Computed values

Calculations on a neutral vacant titanium site in TiMoC2 (R-3m) (supercell size: 28 atoms) with DFT-PBE yield a mean outward relaxation of the nearest neighbours around the defect of 0.022 Å and a maximum change in position of a host atom of 0.152 Å.